First-principles data

crystal, symmetry, system, theory, remark, result, measured
LaY2NbO7, Cmcm, -, PBE, -, energy of formation -3.38 eV per atom, -
BaHf2O5, C2/m, -, HSE06@PBE, -, calculated smallest direct gap 5.685 eV, -
nickel (Ni), I4/mmm, -, EAM (force field), doubtful: the cell is unstable against strain in DFT, elastic constant C11 96.94 GPa; elastic constant C12 154.3 GPa; elastic constant C13 112.8 GPa; elastic constant C33 250.3 GPa; elastic constant C44 91.63 GPa, -
ordered ZnGa0.5Al1.5O4, Cm, -, PBEsol, -, energy of formation -2.36 eV per atom, -
zinc-blende GaSb, F-43m, -, LDA, doubtful: the gap is so narrow that the bands may be crossed or inverted, calculated smallest direct gap 0.135 eV, "band gap 0.7 eV (ZnS type, 298 K)"
InAlO3, -, "freestanding sheet, on the lattice of GaAlO3", LAK, doubtful, ionization potential 8.72 eV, -
Mn2SeTe, P-6m2, -1.6% biaxial strain in the (0001) plane, PBE, doubtful, density of states within about 0.2 eV of the Fermi level 0.115 states/eV per atom, -
Pb4Te3S, Cmmm, -, PBE, -, density 8.253 g/cm³; mean distance to the nearest neighbour 3.129 Å; lattice constant a 7.812 Å; lattice constant b 11.77 Å; lattice constant c 10.88 Å; mean distance from the Pb site to its first shell of neighbours 3.422 Å, -